{"formula": "formation of [MoO3(C2H3O2)2(H2O)]²⁻ from [MoO3(C2H3O2)(OH)]²⁻ and C2H4O2 in aqueous solution", "case": "ligand, in any protonation state: acetate", "xc": "r2SCAN-D4/SMD//B3LYP-D4 with 12 explicit outer waters", "remark": "not checked against measurements, and ωB97M-V/SMD's mean absolute error on binding constants is 1.8 log units; a species often fell apart among outer waters", "log10 of the equilibrium constant at 25 °C": 2.7}
{"formula": "[NbOF3(OH)(H2O)]⁻ + HF = [NbOF4(H2O)]⁻ + H2O (aqueous)", "xc": "ωB97M-V/C-PCM//B3LYP-D4 with no outer waters", "remark": "not checked against measurements, and ωB97M-V/SMD's mean absolute error on binding constants is 8.1 log units", "log10 of the equilibrium constant at 25 °C": 8.6}